Simulation summary

Compound  Symmetry  Case  Method  Remark  Net moment [μB/atom]
(110) CrRh surface  P4/mmm, No. 123  t_film = 11.1 Å  PBEsol  doubtful  0.31